tetragonal RuCuPt3Al2 [I4mm] was studied in hybrid DFT (HSE06) (remark: doubtful: it includes the strain energy of another functional's geometry), where its mixing energy relative to RuCu4Al2 and RuPt4Al2 in the I4mm structure equals -145.1 meV atom⁻¹.